Within DFT (PBEsol), the (10-10) face of Sn$_2$CuAu [P-3m1] (7.3 Å thick film) is found to have a surface formation energy of 0.86 J/m^2.
Within optB86b-vdW, the (11-20) surface of GaVC2 [R3m] (9.8 Å film) (remark: doubtful: it includes the strain energy of another functional's geometry) is found to have a surface formation energy of 2.11 J/m^2.
Within DFT (PBEsol), the (001) surface of TiO2-II [Pbcn] (9.8 Å film) is found to have a surface formation energy of 1.17 J/m^2. As measured, TiO2 (rutile, P42/mnm) has a mean surface energy of 2.2 J/m² (surface enthalpy).
Within DFT (r2SCAN), the (11-20) face of Al$_2$InSb$_3$ [P3m1] (8.9 Å thick film) is found to have a surface formation energy of 0.54 J/m^2.
The (110) surface of cubic SrF2 [Fm-3m] (8.2 Å film) was studied in DFT (r2SCAN), where its surface formation energy equals 0.64 J/m^2. Experimentally, SrF2 (fluorite, Fm-3m) has a surface energy of 0.42 J/m² (controlled cleavage).
Within SevenNet-0 (machine-learned potential), the (1 1 0) face of IrNi [P4/mmm] (15.1 Å thick film) is found to have a surface formation energy of 2.35 J/m^2.
Within DFT-LDA, the (11-20) face of LaRbCl$_4$ [R-3m] (10.2 Å thick film) (remark: doubtful: it includes the strain energy of another functional's geometry) is found to have a surface formation energy of 0.25 J/m^2.
The (3 1 1) face of body-centered cubic niobium (4.0 Å thick film) was studied in EAM (force field), where its surface formation energy equals 2.08 J/m^2. In the lab, Nb (Im-3m) shows a mean surface energy of 2.1 J/m² (high temperature, printed temperature unit doubtful).
The (0 1 0) face of HfSiO$_4$ (hafnium silicate) [Cmmm] (16.3 Å thick film) was studied in SevenNet-0 (machine-learned potential), where its surface formation energy equals 1.18 J/m^2.
Within DFT-LDA, the (11-20) face of Al$_2$GaIn$_2$P$_5$ [R3m] (4.0 Å thick film) (remark: doubtful: it includes the strain energy of another functional's geometry) is found to have a surface formation energy of 0.73 J/m^2.
Within DFT (PBE), the (0 1 0) face of ordered Sc$_{0.5}$Al$_{0.5}$N [Cm] (5.1 Å thick film) is found to have a surface formation energy of 1.67 J/m^2.
Within DFT (PBE), the (10-10) face of Fe2P-type Pt$_2$Ge (5.9 Å thick film) (remark: doubtful: it includes the strain energy of another functional's geometry) is found to have a surface formation energy of 1.37 J/m^2.
Within RPBE, the (1 0 0) face of orthorhombic SnAg$_3$ (4.9 Å thick film) (remark: doubtful: it includes the strain energy of another functional's geometry) is found to have a surface formation energy of 0.43 J/m^2.
The (1 1 0) face of PdPtFe$_2$ [P4/mmm] (3.8 Å thick film) was studied in PET-OMat-S (machine-learned potential), where its surface formation energy equals 1.96 J/m^2.
The (110) surface of orthorhombic tridymite (SiO2) [C2221] (4.3 Å film) was studied in PBEsol+D3(BJ) (remark: doubtful: it includes the strain energy of another functional's geometry), where its surface formation energy equals 0.67 J/m^2. In the lab, SiO2 (amorphous) shows a mean surface energy of 0.259 J/m² (296 K, heat of solution).
The (1 0 0) face of ZrO$_2$ (zirconium dioxide) [Pca2$_1$] (10.5 Å thick film) was studied in optB88-vdW (remark: doubtful: it includes the strain energy of another functional's geometry), where its surface formation energy equals 1.60 J/m^2. Measurements on ZrO2 (monoclinic, P21/c) find a mean surface energy of 3.4 J/m² (surface enthalpy, anhydrous surface, averaged over facets, calorimetry on nanoparticles).